DFT results

When Pb3SrI8 (space group R-3m) is calculated with r2SCAN+rVV10, the energy above hull is 5 meV/atom, the cohesive energy is 2.94 eV/atom, the density is 5.50 g/cm³ and the formation energy with spin-orbit coupling is -0.960 eV/atom.